First-principles data

orthorhombic manganese monophosphide [Pnma], (001) face, film 8.8 angstroms in thickness
functional: GGA-PBE
mean density of states in a window of roughly ±0.2 eV centred on E_F: 0.638 states/eV per atom
spin polarization near E_F: -37.80 %
maximum spin magnetic moment on a single atom: 2.344 μ_B

ordered Al₀.₂₅In₀.₇₅N [P4̄3m], Fe replacing Al (FeAl), 1/4 substitution
functional: LDA
total spin magnetic moment of the cell: 4.975 μ_B
maximum spin magnetic moment on a single atom: 3.824 μ_B